First-principles data

Crystal & Space group & System & Method & DOS near E_F (about ±0.4 eV) [states/eV per atom] \\
\hline
SrZn₃Ga & I4mm, no. 107 & neutral oxygen interstitial, periodic cell with 25 atoms & WC & 0.341 \\